Q: What does DFT-r2SCAN give for La5ZnGa2 in I4/mcm?
A: The saturation magnetization is 0.053 T and the spin polarization ratio at the Fermi level is 5 %.

Task: estimate the DFT-r2SCAN result for Au₇SbSr₂ in P-4m2, no. 115.
Answer: principal component of the electric field gradient at the strontium site 4.27 ×10²¹ V/m², quadrupole asymmetry parameter for strontium 0.02, modulus of the strontium nuclear quadrupole coupling e²Qq/h 31.5 MHz, maximum strontium nuclear quadrupole resonance (NQR) frequency 5.25 MHz, principal component of the electric field gradient at the antimony site -16.2 ×10²¹ V/m² and quadrupole asymmetry parameter for antimony 0.00

Task: estimate the r2SCAN+rVV10 result for GaNSr₂ in Pnma, no. 62.
Answer: mean Bader effective charge QB of Sr 1.32 e, mean Bader effective charge QB of Ga -0.84 e and mean Bader effective charge QB of N -1.81 e

Q: What does r2SCAN+U shifted to the HSE06 gap give for Ba₂HoO₆U in I4/m, no. 87?
A: The long-wavelength index of refraction is 1.98, the electronic dielectric constant is 3.93, the refractive index n (λ = 589 nm) is 2.02, the zero-frequency electronic birefringence Δn(0) is 0.022, the optical birefringence at 589 nm is 0.024 and the Abbe number is 38.

Task: estimate the DFT-r2SCAN result for CoKNp₂S₄ in Cmcm, no. 63.
Answer: n-type DOS effective mass 1.6 m_e, conduction-band effective DOS at 300 K 5e+19 cm⁻³, splitting between the lowest CB and the next like-spin CB 0.00 eV, effective mass (holes) 3.6 m_e, valence-band density-of-states effective mass 3.8 m_e and effective density of states at the valence band edge at 300 K 1.9e+20 cm⁻³

Task: estimate the DFT-r2SCAN result for Co2SbAs in Pmma.
Answer: total magnetic moment per atom 0.00 Bohr magnetons per atom

Q: What does r2SCAN+rVV10 give for Rb2NaEuCl6 in Fm-3m?
A: The me* is 6.10 m_e.

Task: estimate the r2SCAN+U result for CaFeO3 in P-1.
Answer: splitting between the top valence band and the next same-spin band 0.27 eV